* monoclinic GeSi2O6 (space group No. 5), -0.8% equibiaxial strain in (001): PET-OMAD-S (machine-learned potential) energy relative to the unstrained cell 0.411 meV/atom, mean in-plane stress, positive in tension -0.614 GPa
* orthorhombic Ba2SrTi3O9 (space group No. 25), uniaxial strain ∥ [100]: +1%, transverse dimensions constant: SevenNet-l3i5+D3(BJ) (machine-learned potential) energy relative to the unstrained cell 1.073 meV/atom, uniaxial stress, positive in tension 2.675 GPa